DFT results

Calculations on the C-Si pair (C_i–Si_C) in 4H-carborundum [P6_3mc] (4H polytype, charge +1, spin 1/2, on the quasi-cubic site of C, about Cs symmetry, nucleus: C with 4 Si at 1.85 to 1.89 Å, 3.97 Å from the atom with the most spin, mean of 2 alike) with DFT-HSE06 (remark: this charge is never the stable one) yield an A_iso(¹³C) of 9.54 MHz, an axial component b of the carbon-13 hyperfine tensor (A∥ = a + 2b) of 1.54 MHz, a Voronoi atomic spin population ρ of 0.014 electrons, a s-projected spin magnetization within the atom's PAW sphere of 0.002 electrons and an integrated p spin density inside the atomic PAW sphere of 0.007 electrons.